monolayer boron phosphide on a polar monolayer of α-In2Se3-type Ga2S3, 2×2 on √3×√3 cells, rotated by 30°, the polar layer strained to fit, the polar layer's dipole away from boron phosphide, which lies on its sixfold side | optB86b-vdW (remark: not checked against measurements; rough, as the gap is nearly or fully closed) | valence band edge of boron phosphide relative to the vacuum below the polar layer: -4.281 eV